{"compound": "BaAg8 (010) surface", "space_group": "#63", "method": "GGA-PBEsol", "work function [eV]": 3.56}
{"compound": "Mg7Sn2Sb2", "space_group": "Fd-3m", "method": "HSE", "calculated band gap [eV]": 0.54}